Computed values

r2SCAN+D3(BJ) gives MgHg2Te3 in Cc a mean electron effective mass of 0.07 electron masses.